Simulation summary

Mg6GeO8 [Fm-3m] | PBEsol | static k value: 9.0
LaAuZn2Ga [I4mm] | MACE-MPA-0 (machine-learned potential) | formation enthalpy: -0.55 eV/atom
K2CdSiSe4 [No. 121], at the lattice parameters of Ag2CdSiSe4 | r2SCAN (remark: without LO-TO splitting) | maximum zone-center phonon frequency (no LO-TO splitting): 476 cm-1
ScRh3B2 [No. 191] | r2SCAN | lowest zone-center optical phonon frequency (negative if imaginary): -25.21 cm-1